Task: estimate the r2SCAN+D3(BJ) result for Ge substituting for Al (next to 3 P and 1 Sb) in Ga2Al2P3Sb [P3m1] (25% Ge) (remark: doubtful).
Answer: net spin magnetisation per cell 0.281 Bohr magnetons and largest on-site spin moment 0.097 Bohr magnetons

Task: estimate the r2SCAN+rVV10 result for Fe substituting for Ge in SnGeO4 [Cmmm] (1 in 8).
Answer: net spin magnetisation per cell 4 Bohr magnetons and largest on-site spin moment 3.261 Bohr magnetons

Q: What does HISS give for Ni_In in a sheet of GaInTe2 (1 in 9) (remark: doubtful)?
A: The net spin magnetisation per cell is 3 Bohr magnetons.

Task: estimate the DD-PBE0 result for Zr_Nb in NbTaK2O6 [#8] (1 in 4) (remark: doubtful).
Answer: net spin magnetisation per cell 1 Bohr magnetons

Task: estimate the PBEsol result for a neutral Sc vacancy (site 3 of 5) in YSc5AlN7 [Cm] (42-atom cell) (remark: doubtful: the moment doesn't fit the electron count, so bands are partly filled on this k-mesh).
Answer: net spin magnetisation per cell 0.848 Bohr magnetons and largest on-site spin moment 0.229 Bohr magnetons

Task: estimate the r2SCAN+rVV10 result for a neutral Fr interstitial in FrMnO6At [P312] (27-atom cell) (remark: not the ground state).
Answer: net spin magnetisation per cell 8 Bohr magnetons and largest on-site spin moment 2.486 Bohr magnetons

Task: estimate the r2SCAN+rVV10 result for Br_Se (next to 3 Hf) in ZrHf2S4Se2 [#156] (1 in 8) (remark: doubtful).
Answer: net spin magnetisation per cell 0.213 Bohr magnetons and largest on-site spin moment 0.026 Bohr magnetons

Q: What does PBEsol give for a neutral Ga vacancy (site 2 of 6) in InGa6AlN8 [P3m1] (48-atom cell) (remark: doubtful: the moment doesn't fit the electron count, so bands are partly filled on this k-mesh)?
A: The net spin magnetisation per cell is 2.53 Bohr magnetons and the largest on-site spin moment is 0.486 Bohr magnetons.

Q: What does r2SCAN give for neutral V_In (next to 4 P) in In4P3As [#115] (32-atom cell) (remark: doubtful)?
A: The net spin magnetisation per cell is 0.917 Bohr magnetons.

Task: estimate the LDA result for Ti_Al in Al2ZnSe4 [#141] (1 in 8).
Answer: net spin magnetisation per cell 1 Bohr magnetons and largest on-site spin moment 0.980 Bohr magnetons

Q: What does LAK give for neutral O_i in FeCaTeO6 [#149] (27-atom cell)?
A: The net spin magnetisation per cell is 8 Bohr magnetons and the largest on-site spin moment is 1.995 Bohr magnetons.

Task: estimate the PBEsol result for Co_In in In2Ge2O7 [#227] (1 in 8).
Answer: net spin magnetisation per cell 4 Bohr magnetons and largest on-site spin moment 2.838 Bohr magnetons

Q: What does HSE06 give for neutral V_Sr in Ag2SrSeTe [#156] (30-atom cell) (remark: doubtful)?
A: The net spin magnetisation per cell is 0.500 Bohr magnetons and the largest on-site spin moment is 0.088 Bohr magnetons.

Task: estimate the r2SCAN result for neutral V_In in Al3GaIn2Sb6 [#25] (48-atom cell) (remark: doubtful).
Answer: net spin magnetisation per cell 0.163 Bohr magnetons and largest on-site spin moment 0.026 Bohr magnetons

Task: estimate the N12 result for Fe substituting for Pt (site 2 of 2) in SnPt4S10 [P-1] (1 in 8).
Answer: net spin magnetisation per cell 1.998 Bohr magnetons and largest on-site spin moment 1.640 Bohr magnetons

Q: What does PBEsol give for Co_Bi in tetragonal zircon VBiO4 (12.5% Co)?
A: The net spin magnetisation per cell is 4 Bohr magnetons and the largest on-site spin moment is 2.821 Bohr magnetons.

Task: estimate the LDA result for As_Se (site 1 of 3) in W2SSe3 [#25] (1 in 12) (remark: doubtful: the moment doesn't fit the electron count, so bands are partly filled on this k-mesh).
Answer: net spin magnetisation per cell 0.643 Bohr magnetons and largest on-site spin moment 0.077 Bohr magnetons

Task: estimate the PBEsol result for C_N (6-fold site) in MnMg3N3 [#63] (1 in 12).
Answer: net spin magnetisation per cell 1 Bohr magnetons and largest on-site spin moment 1.491 Bohr magnetons

Q: What does vdW-DF2 give for As_Se (next to 3 Cd and 1 Mg) in Cd5MgS2Se4 [#146] (1 in 8) (remark: doubtful: the moment doesn't fit the electron count, so bands are partly filled on this k-mesh)?
A: The net spin magnetisation per cell is 0.779 Bohr magnetons and the largest on-site spin moment is 0.193 Bohr magnetons.

Task: estimate the r2SCAN+rVV10 result for Fe substituting for In in InSiTe3 [P-31m] (1 in 6).
Answer: net spin magnetisation per cell 5 Bohr magnetons and largest on-site spin moment 3.756 Bohr magnetons

Q: What does r2SCAN give for Sn_As in Al3AgAs2Se2 [#115] (1 in 8) (remark: doubtful)?
A: The net spin magnetisation per cell is 0.333 Bohr magnetons and the largest on-site spin moment is 0.070 Bohr magnetons.

Task: estimate the PBEsol result for Sn_P in BaSiP2O8 [#12] (1 in 8) (remark: doubtful: the cell isn't fully relaxed).
Answer: net spin magnetisation per cell 0.997 Bohr magnetons and largest on-site spin moment 0.231 Bohr magnetons

Q: What does AM05 give for Sr_Pb in rutile PbO2 (1 in 8)?
A: The net spin magnetisation per cell is 1.999 Bohr magnetons and the largest on-site spin moment is 0.445 Bohr magnetons.

Q: What does LDA give for neutral Nb_i in NbYO4 [#13] (24-atom cell) (remark: doubtful)?
A: The net spin magnetisation per cell is 0.413 Bohr magnetons and the largest on-site spin moment is 0.147 Bohr magnetons.

Task: estimate the r2SCAN+rVV10 result for neutral Cu_i in MnY2Se4 [#227] (28-atom cell) (remark: doubtful: the moment doesn't fit the electron count, so bands are partly filled on this k-mesh).
Answer: net spin magnetisation per cell 19.78 Bohr magnetons and largest on-site spin moment 4.453 Bohr magnetons

Task: estimate the PBEsol+SOC result for Ir_Mg in orthorhombic MgSiN2 (1 in 8).
Answer: net spin magnetisation per cell 0.988 Bohr magnetons, largest on-site spin moment 0.579 Bohr magnetons and largest magnitude of the atomic orbital moment μL 0.405 Bohr magnetons

Q: What does PBEsol give for Cu_Si (site 1 of 2) in SiO2 [#15] (1 in 12)?
A: The net spin magnetisation per cell is 3 Bohr magnetons and the largest on-site spin moment is 1.053 Bohr magnetons.

Task: estimate the vdW-DF2 result for Ni_Mg in Cu2MgSiS4 [#31] (1 in 4).
Answer: net spin magnetisation per cell 2 Bohr magnetons and largest on-site spin moment 1.112 Bohr magnetons

Q: What does HSE06 give for vanadium incorporated on the Ti sublattice in Ti2CaO4 [#63] (1 in 12)?
A: The net spin magnetisation per cell is 1 Bohr magnetons and the largest on-site spin moment is 2.229 Bohr magnetons.

Q: What does r2SCAN give for Cd_V in alpha-V2Zn3O8 (1 in 4)?
A: The net spin magnetisation per cell is 3 Bohr magnetons and the largest on-site spin moment is 0.716 Bohr magnetons.

Task: estimate the PBEsol result for neutral V_As (site 1 of 4) in In3PAs2 [#156] (48-atom cell) (remark: doubtful: the moment doesn't fit the electron count, so bands are partly filled on this k-mesh).
Answer: net spin magnetisation per cell 0.555 Bohr magnetons and largest on-site spin moment 0.035 Bohr magnetons

Task: estimate the r2SCAN result for a neutral Sc vacancy in ScInGa2N4 [R-3m] (32-atom cell).
Answer: net spin magnetisation per cell 3.001 Bohr magnetons and largest on-site spin moment 0.205 Bohr magnetons